Relaxed structures from a DFT study of S on O's site near the interface of amorphous HfO2 on monolayer MoS2

They can include metastable forms and reference structures, such as a clean host or a free molecule. Learned potentials proposed many of the starting structures, and made any amorphous part.

A periodic cell (H8Hf46Mo16O95S33), relaxed in HSE06+D3(BJ):
198
Lattice="12.6898 0 0 0 10.9897 0 0 0 19.6023" pbc="T T T"
S 1.463 1.354 1.548
S 7.781 1.358 1.538
S 9.4 4.086 1.544
S 12.578 4.093 1.546
S 1.479 6.844 1.546
S 10.991 6.834 1.512
S 7.791 6.852 1.538
S 9.398 9.616 1.527
S 12.586 9.598 1.512
S 4.62 1.36 1.559
S 10.985 1.363 1.55
S 3.044 4.096 1.576
S 6.205 4.098 1.558
S 4.618 6.86 1.566
S 3.062 9.6 1.553
S 6.205 9.614 1.575
Mo 10.996 8.675 3.037
Mo 3.038 0.436 3.096
Mo 6.21 0.448 3.099
Mo 9.382 0.446 3.065
Mo 12.565 0.426 3.074
Mo 1.457 3.178 3.104
Mo 4.631 3.185 3.106
Mo 7.802 3.189 3.077
Mo 10.986 3.191 3.09
Mo 3.049 5.934 3.102
Mo 6.216 5.937 3.085
Mo 9.39 5.934 3.054
Mo 12.574 5.931 3.07
Mo 1.469 8.677 3.07
Mo 4.631 8.683 3.105
Mo 7.805 8.683 3.068
S 1.434 1.333 4.617
S 10.958 1.345 4.612
S 4.621 1.353 4.641
S 7.802 1.364 4.618
S 3.049 4.103 4.647
S 6.23 4.109 4.624
S 9.39 4.116 4.61
S 12.563 4.117 4.624
S 4.642 6.848 4.634
S 1.458 6.853 4.624
S 7.815 6.855 4.604
S 10.97 6.851 4.576
S 3.035 9.59 4.633
S 6.23 9.597 4.634
S 9.409 9.578 4.563
S 12.57 9.574 4.587
H 9.059 10.111 6.687
H 11.278 7.419 6.972
O 2.388 1.959 7.229
H 9.069 3.398 7.167
O 12.046 2.567 7.347
O 11.88 10.638 7.309
O 12.13 7.497 7.409
O 9.133 10.794 7.357
H 6.291 5.424 7.455
O 3.559 6.669 7.527
Hf 10.72 1.182 7.575
O 1.532 4.763 7.634
O 6.672 6.309 7.567
O 5.283 3.89 7.765
O 8.983 2.8 7.922
O 4.239 9.766 7.866
O 1.858 9.747 8.026
O 5.098 1.067 8.238
Hf 3.561 4.794 8.207
Hf 3.025 0.468 8.341
Hf 1.023 2.845 8.347
O 11.032 4.958 8.443
O 7.503 9.005 8.482
Hf 12.617 9.278 8.482
Hf 6.513 2.57 8.64
Hf 0.079 5.84 8.603
Hf 3.223 8.169 8.696
Hf 5.911 10.22 8.863
O 1.257 7.508 9.129
O 7.437 0.671 9.249
Hf 7.151 7.093 9.262
O 0.964 1.149 9.368
O 10.644 8.857 9.432
Hf 9.039 10.075 9.421
O 10.431 0.71 9.471
O 2.964 3.256 9.514
O 7.436 4.326 9.535
O 9.043 6.407 9.462
O 5.224 8.071 9.601
Hf 9.559 4.386 9.661
O 3.536 5.7 10.038
O 0.693 4.282 10.052
O 3.074 0.178 10.343
O 12.113 6.574 10.447
O 0.41 9.695 10.425
O 5.868 2.525 10.492
O 11.102 3.21 10.642
O 5.696 10.62 10.784
O 3.009 8.289 10.876
O 8.384 8.562 10.859
O 8.522 2.63 11.037
O 6.455 6.218 11.023
Hf 10.156 7.373 10.963
Hf 1.09 0.527 11.252
Hf 10.27 1.565 11.338
Hf 2.657 4.107 11.311
Hf 0.839 7.893 11.26
O 8.814 10.933 11.333
O 10.205 5.353 11.41
Hf 4.564 6.866 11.383
Hf 7.029 1.066 11.464
Hf 6.714 4.161 11.481
Hf 12.134 4.757 11.67
Hf 3.963 10.133 11.819
O 1.44 5.703 11.966
O 1.728 2.337 12.119
O 4.694 4.531 12.085
O 11.602 8.28 12.165
O 11.982 0.767 12.298
O 5.237 8.595 12.418
O 2.032 10.312 12.575
Hf 8.24 9.353 12.788
O 8.101 4.648 12.913
O 6.677 2.476 12.956
O 9.281 7.419 12.958
O 4.418 0.471 13.159
O 1.377 8.013 13.164
O 7.047 10.907 13.229
O 9.701 1.608 13.284
O 3.677 6.698 13.264
O 12.326 3.633 13.354
O 2.631 4.169 13.596
O 12.136 6.169 13.578
O 9.931 9.84 13.617
O 5.966 6.097 14.001
Hf 1.743 6.224 14.087
Hf 11.041 7.956 14.097
Hf 11.095 0.41 14.232
Hf 1.287 2.697 14.164
Hf 8.368 2.934 14.15
Hf 4.527 4.687 14.281
Hf 8.012 6.218 14.271
Hf 5.111 7.97 14.33
O 7.282 8.238 14.335
Hf 1.582 9.572 14.448
Hf 5.647 0.799 14.621
O 12.195 9.641 14.714
O 1.509 0.625 14.793
O 4.676 2.708 14.91
O 3.509 9.164 14.984
Hf 11.483 4.809 15.052
O 9.903 6.156 15.072
O 10.112 3.348 15.163
O 7.687 4.441 15.332
O 12.264 1.961 15.39
O 0.867 4.662 15.374
O 7.356 1.711 15.466
O 3.315 5.824 15.507
O 5.831 9.887 15.462
O 1.405 7.738 15.555
O 9.944 0.699 15.855
O 9.521 8.734 15.975
O 11.798 6.938 16.084
O 2.206 2.637 16.268
O 5.34 4.635 16.344
O 5.359 7.647 16.341
O 7.838 6.691 16.432
Hf 7.288 8.724 16.513
O 4.559 0.736 16.687
Hf 0.893 1.042 16.786
Hf 4.36 2.796 16.892
Hf 4.208 9.484 16.911
Hf 10.797 2.349 17.001
O 11.582 4.328 17.043
Hf 9.98 7.072 17.062
Hf 7.343 4.701 17.246
O 7.95 10.524 17.214
Hf 0.532 7.769 17.321
O 11.84 0.278 17.351
Hf 7.784 1.514 17.431
O 8.834 3.221 17.446
Hf 1.098 4.21 17.358
Hf 4.139 6.109 17.351
Hf 10.101 10.247 17.436
O 3.314 7.811 17.817
S 1.867 10.056 17.805
O 6.248 2.783 17.878
O 3.201 4.308 17.917
O 0.244 2.51 18.04
O 11.343 8.503 17.955
O 0.939 6.056 18.107
O 5.89 9.2 18.143
O 9.082 5.61 18.312
O 8.731 8.397 18.269
O 9.627 1.067 18.362
O 5.945 5.811 18.484
H 9.642 4.885 18.602
H 6.244 9.849 18.751
H 6.25 6.471 19.109
H 8.472 8.103 19.144

A periodic cell (H8Hf46Mo16O95S33), relaxed in HSE06+D3(BJ):
198
Lattice="12.6898 0 0 0 10.9897 0 0 0 19.6023" pbc="T T T"
S 7.705 1.295 1.537
S 6.12 4.045 1.55
S 9.321 4.038 1.537
S 12.504 4.038 1.546
S 7.708 6.797 1.538
S 10.91 6.785 1.519
S 12.506 9.544 1.528
S 1.389 1.294 1.56
S 4.537 1.298 1.569
S 10.908 1.303 1.557
S 2.963 4.043 1.586
S 1.396 6.798 1.553
S 4.532 6.815 1.593
S 2.993 9.544 1.582
S 6.12 9.543 1.586
S 9.313 9.553 1.55
Mo 2.961 0.382 3.115
Mo 6.132 0.387 3.103
Mo 9.3 0.392 3.075
Mo 12.489 0.37 3.085
Mo 1.379 3.123 3.111
Mo 4.553 3.129 3.109
Mo 7.722 3.133 3.066
Mo 10.907 3.141 3.086
Mo 2.965 5.878 3.113
Mo 6.138 5.878 3.089
Mo 9.308 5.881 3.057
Mo 12.492 5.877 3.073
Mo 1.389 8.625 3.085
Mo 4.554 8.63 3.136
Mo 7.718 8.62 3.083
Mo 10.918 8.619 3.053
S 1.355 1.281 4.632
S 4.55 1.3 4.648
S 7.721 1.315 4.618
S 10.88 1.3 4.612
S 6.155 4.048 4.621
S 9.307 4.059 4.604
S 12.482 4.065 4.623
S 1.374 6.796 4.631
S 4.564 6.782 4.647
S 7.735 6.791 4.611
S 10.888 6.79 4.585
S 9.325 9.521 4.573
S 12.491 9.521 4.6
S 2.972 4.045 4.652
S 2.953 9.537 4.656
S 6.156 9.545 4.654
H 9.053 10.131 6.643
H 11.309 7.435 6.925
H 9.021 3.429 7.123
O 2.442 2.007 7.195
O 12.07 2.586 7.328
O 11.914 10.664 7.274
O 9.16 10.803 7.322
H 6.283 5.475 7.426
O 12.159 7.513 7.366
Hf 10.746 1.196 7.517
O 1.572 4.769 7.605
O 6.678 6.35 7.554
O 3.605 6.663 7.572
O 5.306 3.919 7.75
O 4.29 9.787 7.824
O 8.941 2.854 7.897
O 1.898 9.759 7.974
O 5.142 1.105 8.211
Hf 3.582 4.785 8.231
Hf 3.071 0.495 8.281
Hf 1.052 2.857 8.321
O 11.035 4.987 8.382
Hf 12.658 9.29 8.426
O 7.532 9.019 8.458
Hf 6.553 2.625 8.617
Hf 0.097 5.839 8.555
Hf 3.26 8.206 8.669
Hf 5.959 10.256 8.817
O 1.29 7.509 9.083
O 7.477 0.714 9.204
O 1.023 1.127 9.294
Hf 7.162 7.104 9.258
O 10.459 0.738 9.413
O 9.068 6.432 9.419
O 10.683 8.865 9.389
Hf 9.088 10.091 9.37
O 2.987 3.241 9.526
O 7.436 4.408 9.538
Hf 9.568 4.41 9.606
O 5.254 8.089 9.604
O 0.69 4.278 9.981
O 3.598 5.648 10.096
O 3.14 0.174 10.277
O 12.149 6.555 10.406
O 0.445 9.689 10.377
O 5.917 2.567 10.482
O 11.126 3.224 10.558
O 5.785 10.612 10.749
O 3.039 8.278 10.822
O 8.425 8.579 10.813
Hf 10.182 7.374 10.908
O 8.562 2.683 10.971
O 6.477 6.262 11.069
Hf 1.149 0.526 11.178
Hf 0.87 7.888 11.191
Hf 10.307 1.595 11.292
Hf 2.752 4.083 11.348
O 8.866 10.969 11.271
Hf 7.101 1.112 11.38
O 10.228 5.361 11.378
Hf 4.579 6.902 11.389
Hf 6.767 4.201 11.509
Hf 12.156 4.715 11.608
Hf 4.034 10.172 11.779
O 1.441 5.614 11.972
O 1.751 2.33 12.077
O 11.631 8.241 12.105
O 12.036 0.79 12.179
O 4.779 4.481 12.171
O 5.211 8.615 12.471
O 2.087 10.292 12.49
Hf 8.261 9.358 12.725
O 9.26 7.446 12.939
O 4.492 0.57 13.037
O 6.798 2.488 12.964
O 8.122 4.727 12.976
O 1.477 7.943 13.071
O 7.13 10.947 13.133
O 9.808 1.752 13.258
O 12.305 3.686 13.34
O 3.718 6.65 13.285
O 9.963 9.882 13.467
O 2.697 4.128 13.604
O 12.211 6.26 13.761
Hf 11.022 8.008 14.029
Hf 11.184 0.412 14.129
Hf 1.284 2.663 14.127
Hf 1.724 6.157 14.06
Hf 8.496 3.061 14.216
O 5.976 6.082 14.191
Hf 8.034 6.33 14.338
Hf 1.593 9.508 14.325
Hf 5.851 0.917 14.397
Hf 4.562 4.604 14.388
Hf 5.046 7.924 14.379
O 7.23 8.374 14.35
O 12.243 9.632 14.533
O 1.608 0.508 14.749
O 4.761 2.602 15.006
O 3.468 9.134 15.019
O 9.989 6.254 15.089
Hf 11.526 4.833 15.193
O 12.388 1.882 15.261
O 0.891 4.614 15.334
O 10.125 3.341 15.422
O 7.786 4.579 15.44
O 7.48 1.847 15.463
O 3.313 5.756 15.547
O 1.289 7.72 15.518
O 5.762 10.278 15.565
O 10.104 0.612 15.741
O 9.853 8.773 15.845
O 2.219 2.648 16.064
O 7.876 6.946 16.425
O 5.368 7.87 16.368
O 11.914 6.486 16.547
Hf 7.163 8.938 16.535
O 5.283 4.538 16.554
Hf 1.284 0.82 16.79
O 3.449 0.593 17.008
Hf 11.164 2.12 16.959
Hf 4.253 2.486 16.987
Hf 3.994 9.491 16.995
O 11.799 4.069 17.14
Hf 10.093 7.161 17.096
O 8.088 10.609 17.125
O 12.023 0.177 17.219
Hf 1.183 4 17.291
Hf 7.21 5.103 17.276
Hf 10.226 10.234 17.306
Hf 7.75 1.61 17.427
Hf 0.746 7.611 17.386
Hf 3.818 5.867 17.491
O 3.186 7.733 17.687
O 5.817 1.624 17.848
O 11.47 8.499 17.922
O 0.518 2.239 18.013
O 3.223 3.92 18.046
O 1.564 5.859 17.992
O 7.862 3.48 18.076
O 5.758 9.53 18.149
O 9.745 1.302 18.16
O 9.132 5.709 18.238
O 8.832 8.557 18.199
S 1.706 9.839 18.204
O 5.699 6.039 18.517
H 5.95 10.411 18.492
H 9.501 4.928 18.657
H 5.852 6.811 19.064
H 8.679 8.485 19.142

A periodic cell (H16Hf92Mo32O191S65, charge +2), relaxed in HSE06+D3(BJ):
396
Lattice="12.6898 10.9897 0 -12.6898 10.9897 0 0 0 19.6023" pbc="T T T"
S 1.156 6.781 1.543
S 4.317 6.782 1.544
S 7.516 6.777 1.527
S -9.921 9.523 1.539
S -8.356 12.257 1.542
S -5.173 12.262 1.547
S -6.769 15.007 1.525
S 1.18 17.75 1.537
S -1.991 17.753 1.525
S -0.401 20.52 1.524
S 1.168 1.272 1.552
S -3.578 4.025 1.572
S -0.416 4.021 1.557
S 2.739 4.011 1.552
S -5.184 6.75 1.579
S -2.013 6.77 1.561
S -6.762 9.508 1.573
S -3.597 9.526 1.59
S -0.438 9.52 1.585
S 2.75 9.53 1.558
S 5.912 9.532 1.578
S 9.099 9.543 1.562
S -1.994 12.259 1.6
S 1.16 12.26 1.583
S 4.326 12.264 1.567
S 7.508 12.269 1.552
S 10.694 12.277 1.583
S -3.567 15.004 1.552
S -0.405 14.997 1.561
S 2.745 14.994 1.579
S 5.918 15.009 1.56
S 4.331 17.758 1.568
Mo -0.406 0.35 3.093
Mo -1.994 3.121 3.112
Mo 1.167 3.1 3.099
Mo -3.597 5.853 3.107
Mo -0.416 5.856 3.088
Mo 2.75 5.852 3.074
Mo 5.924 5.856 3.054
Mo -8.351 8.602 3.095
Mo -5.192 8.588 3.105
Mo -2.004 8.593 3.103
Mo 1.166 8.601 3.091
Mo 4.332 8.601 3.095
Mo 7.505 8.596 3.077
Mo -9.937 11.348 3.088
Mo -6.768 11.349 3.086
Mo -0.414 11.337 3.128
Mo 2.747 11.348 3.113
Mo -3.606 11.355 3.114
Mo 5.92 11.354 3.102
Mo 9.091 11.36 3.099
Mo -8.348 14.093 3.073
Mo -5.18 14.104 3.068
Mo -1.995 14.11 3.112
Mo 1.166 14.089 3.124
Mo 4.339 14.091 3.107
Mo 7.511 14.098 3.09
Mo -0.408 16.845 3.075
Mo 2.754 16.838 3.094
Mo 5.921 16.837 3.102
Mo -3.591 16.85 3.064
Mo -1.986 19.588 3.054
Mo 1.178 19.587 3.063
S 1.167 1.261 4.627
S -3.597 4.025 4.641
S -0.402 4.043 4.632
S 2.772 4.025 4.617
S -5.186 6.765 4.641
S -2.005 6.761 4.632
S 1.182 6.764 4.62
S 4.347 6.756 4.604
S 7.507 6.766 4.599
S -9.942 9.512 4.62
S -6.773 9.521 4.641
S -3.605 9.496 4.617
S -0.407 9.491 4.633
S 2.751 9.505 4.639
S 5.928 9.509 4.634
S 9.106 9.489 4.583
S -8.349 12.268 4.619
S -5.202 12.286 4.628
S 4.34 12.261 4.646
S 7.502 12.272 4.636
S 10.685 12.265 4.633
S -6.763 15.024 4.596
S -3.604 15.033 4.618
S -0.414 15.043 4.637
S 2.766 15.017 4.646
S 5.93 15.009 4.633
S -2.008 17.764 4.592
S 1.175 17.764 4.615
S 4.337 17.76 4.63
S -0.401 20.481 4.589
S -2.019 12.272 4.653
S 1.164 12.252 4.655
H -3.665 10.128 6.691
H 9.04 10.152 6.657
H -1.35 7.485 6.915
H -1.401 18.43 6.9
H -3.667 3.402 7.089
H -3.675 14.388 7.146
O 11.948 10.702 7.225
O -10.149 13.025 7.163
O 2.484 13.029 7.218
O -0.568 2.587 7.302
O -0.747 10.69 7.307
O 9.204 10.806 7.343
O -0.632 13.585 7.341
O -0.539 18.518 7.315
O -0.497 7.557 7.353
O -3.498 10.785 7.372
H 6.288 16.434 7.441
Hf 10.775 12.209 7.51
H -6.329 16.437 7.484
O 1.665 4.795 7.571
O -5.966 6.302 7.559
O 6.737 6.33 7.617
O 3.697 6.687 7.615
Hf -1.946 12.19 7.556
O 1.61 15.761 7.605
O 3.655 17.609 7.664
O -8.341 9.812 7.799
O 4.345 9.844 7.83
O -7.298 14.908 7.799
O 5.345 14.894 7.812
O -10.754 9.803 7.912
O -3.74 13.811 7.921
O 8.982 13.843 7.886
O 1.943 9.809 7.994
Hf 3.666 4.8 8.246
O -7.469 12.092 8.243
Hf 1.12 2.879 8.253
O -1.603 5.007 8.302
Hf -9.552 11.513 8.269
Hf 3.125 11.541 8.313
O 5.199 12.124 8.276
Hf 1.04 13.859 8.326
Hf 3.607 15.723 8.291
O -1.676 16.03 8.344
Hf -0.006 20.295 8.34
Hf 0.009 9.314 8.431
Hf 0.154 5.852 8.489
O -5.097 9.003 8.482
O 7.588 9.036 8.478
Hf 0.115 16.839 8.529
Hf -9.421 8.255 8.595
Hf 3.302 8.266 8.639
Hf -6.066 13.592 8.658
Hf 6.62 13.62 8.663
Hf -6.682 10.232 8.843
Hf 6.016 10.274 8.846
O 1.352 7.517 9.038
O 1.297 18.546 9.013
Hf -5.464 7.073 9.239
O 1.144 1.169 9.255
Hf 7.23 7.13 9.286
O -5.151 11.67 9.28
O 7.547 11.709 9.25
O 1.036 12.123 9.316
O -3.549 6.44 9.371
O -1.949 8.869 9.418
Hf -3.559 10.08 9.417
Hf 9.158 10.098 9.382
O 10.518 11.73 9.416
O -1.947 19.849 9.374
O 3.058 3.27 9.533
Hf -3.042 4.407 9.533
O -2.206 11.732 9.469
O -3.583 17.434 9.46
O -7.36 8.104 9.555
O 5.32 8.152 9.615
O 2.967 14.187 9.589
O -5.17 15.351 9.6
Hf -3.048 15.415 9.617
O 7.529 15.391 9.562
O 0.556 15.273 9.845
O 0.716 4.277 9.886
O 3.702 5.632 10.14
O 3.778 16.492 10.189
O -9.464 11.153 10.275
O 3.187 11.204 10.322
O 0.466 20.758 10.286
O -0.481 6.55 10.353
O 0.508 9.668 10.403
O -0.436 17.571 10.434
O -1.513 3.191 10.464
O -6.702 13.525 10.537
O 6.022 13.56 10.547
O -1.555 14.196 10.617
O 3.078 19.271 10.701
O 3.074 8.309 10.776
O -4.209 8.548 10.847
O 8.497 8.588 10.832
O -6.85 10.573 10.784
O 5.86 10.624 10.787
Hf -2.46 7.342 10.871
Hf -2.421 18.367 10.913
O 8.636 13.672 11.03
O -6.161 6.237 11.073
O 6.499 6.242 11.081
Hf 0.962 7.839 11.142
Hf -11.45 11.543 11.132
O -4.1 13.619 11.086
Hf 0.907 19.009 11.12
Hf 1.19 11.497 11.177
O -2.4 5.33 11.321
Hf -8.04 7.003 11.259
Hf 4.631 7.003 11.322
O 8.965 10.973 11.309
Hf 10.388 12.587 11.302
Hf 2.891 4.073 11.364
O -3.755 10.924 11.354
Hf -5.543 12.057 11.434
Hf 7.195 12.097 11.427
Hf -2.349 12.572 11.355
O -2.374 16.363 11.364
Hf -0.463 4.655 11.511
Hf 3.045 14.95 11.459
Hf -5.855 15.16 11.543
Hf 6.932 15.184 11.567
Hf -0.429 15.705 11.594
Hf -8.601 10.222 11.848
Hf 4.123 10.272 11.842
O 1.474 5.609 11.945
O 1.598 16.343 11.949
O 1.963 2.291 12.043
O -0.977 8.197 12.078
O 1.837 13.265 12.128
O -0.994 19.312 12.102
O -0.556 0.803 12.18
O 4.839 4.297 12.255
O -0.602 11.742 12.261
O 4.976 15.212 12.316
O -10.587 10.23 12.412
O -7.472 8.611 12.459
O 5.204 8.651 12.519
O 2.17 10.303 12.521
Hf 8.362 9.343 12.742
Hf -4.38 9.313 12.771
O -3.327 7.417 12.949
O -3.345 18.427 12.95
O -4.488 15.689 13.011
O 1.583 18.874 12.964
O -4.415 4.733 13.066
O 1.499 7.923 13.068
O -8.097 11.625 13.06
O 4.638 11.654 13.074
O -5.805 13.444 13.069
O 6.987 13.457 13.072
O 3.854 17.517 13.132
O -0.153 3.609 13.159
O 3.766 6.594 13.176
O -5.505 10.904 13.198
O 7.221 10.914 13.175
O 9.948 12.778 13.308
O -2.837 12.685 13.367
O -0.322 14.601 13.356
O 10.048 9.868 13.525
O -0.446 17.167 13.496
O 2.695 4.165 13.681
O -2.709 9.833 13.675
O 2.849 15.012 13.692
Hf -1.543 8.011 13.94
Hf 1.91 17.098 13.929
Hf 1.348 2.615 14.037
Hf 1.732 6.11 14.034
O -0.454 6.259 13.956
Hf -1.548 18.967 14.028
Hf 11.279 11.385 14.125
Hf 1.35 13.651 14.106
O -6.592 5.975 14.238
O 6.037 6.022 14.164
Hf -1.461 11.374 14.185
Hf -7.57 7.784 14.325
O -5.491 8.302 14.259
O 7.259 8.347 14.325
Hf 1.676 9.494 14.302
Hf -4.154 14.044 14.275
Hf 8.684 14.095 14.301
Hf -4.598 17.305 14.327
Hf 1.689 20.459 14.308
Hf 4.606 4.584 14.384
Hf -4.568 6.367 14.417
Hf 5.044 7.807 14.351
Hf -6.74 11.945 14.441
Hf 6.029 11.967 14.439
Hf 4.714 15.497 14.419
O -0.373 9.611 14.59
O -10.974 11.555 14.575
O -0.361 20.588 14.562
O -9.026 9.21 14.761
O 1.7 11.488 14.789
O 3.558 9.178 15.011
Hf -1.049 15.91 15.027
O 4.84 13.526 15.111
O -7.856 13.609 15.075
O -2.672 17.208 15.059
O -0.197 1.821 15.305
O -2.635 6.648 15.304
O 0.999 15.634 15.281
O 1.539 18.568 15.309
O -0.188 12.83 15.379
O -2.436 14.402 15.378
O -2.326 3.519 15.476
O -4.72 4.611 15.546
O 0.858 4.792 15.507
O 3.436 5.944 15.491
O 1.353 7.718 15.517
O -4.847 15.553 15.501
O 3.522 16.851 15.469
O -5.098 12.82 15.621
O 7.634 12.884 15.564
Hf -1.168 5.181 15.653
O 5.881 10.368 15.684
O -6.855 10.447 15.751
O 10.247 11.61 15.777
O 9.765 8.812 15.893
O -2.322 11.637 15.939
O 2.256 2.693 16.027
O 2.31 13.662 16.137
O -0.692 17.856 16.06
O 5.436 7.879 16.325
O -3.509 9.131 16.297
O -4.921 6.973 16.444
O 7.955 6.953 16.416
O -7.417 7.928 16.368
Hf 7.355 8.943 16.484
O 5.312 4.644 16.565
O -11.007 9.737 16.565
Hf -11.388 11.761 16.619
O 5.336 15.47 16.598
Hf 1.377 11.91 16.748
Hf -5.622 9.025 16.79
Hf -8.783 9.593 16.805
Hf 4.274 9.618 16.911
Hf -1.508 13.395 16.922
Hf -1.387 2.174 17.021
O -0.872 6.857 17.046
Hf -8.466 13.505 17.015
Hf -2.495 18.166 17.038
Hf 4.321 13.595 17.066
O -0.839 15.355 17.073
Hf 0.849 18.841 17.128
O 8.171 10.627 17.23
O 3.383 11.485 17.175
O -9.346 11.609 17.184
Hf 1.309 3.992 17.344
Hf -5.47 5.112 17.338
Hf 10.296 10.282 17.336
Hf 1.241 15.12 17.255
Hf -5.463 16.175 17.307
O -0.784 4.168 17.399
Hf 3.914 6.029 17.444
Hf -2.928 7.463 17.381
Hf 0.986 7.599 17.377
O -0.433 10.793 17.434
O 12.118 11.176 17.366
Hf 3.823 17.096 17.436
Hf 7.778 12.622 17.538
Hf -2.736 10.524 17.579
Hf -5.042 12.744 17.627
O 3.143 8.079 17.679
O 1.572 17.035 17.774
O 3.058 18.978 17.752
O -4.747 10.727 17.85
O 5.799 12.602 17.865
O 0.419 13.323 17.909
O -1.067 19.495 17.851
O 0.624 2.221 17.968
O 3.325 4.031 18.015
O 1.809 5.928 17.984
O -6.967 12.711 17.967
O 3.239 15.123 18.014
O 9.817 12.39 18.147
O -3.504 5.654 18.169
O 8.997 8.541 18.217
O 5.968 9.308 18.163
O -7.224 9.654 18.198
O -2.902 12.615 18.153
O 7.787 14.475 18.207
O -3.462 16.706 18.168
S 0.77 10.007 18.285
O -4.968 14.591 18.275
O -7.021 6.139 18.484
O 5.745 6.252 18.498
O -4.789 8.118 18.512
O -2.119 8.886 18.486
H -7.042 10.545 18.519
H -3.064 4.951 18.648
H -3.128 15.999 18.722
H 5.918 7.143 18.823
H 6.243 10.003 18.767
H -6.714 6.949 18.907
H 8.812 8.405 19.147
H -4.647 8.714 19.251
